DFT results

According to HSE06, a tungsten interstitial in m-HfO$_2$ (overall spin moment 0 μB when the defect charge is +6, 1 μB when it is +5) (remark: an unsure charge correction; the host also self-traps holes; such barriers missed their lab check, and real ones can be far lower) has a classical capture barrier from the configuration-coordinate curves (hole capture at charge +5) of 0.00 eV and a Marcus capture barrier (hole capture at charge +5) of 0.00 eV.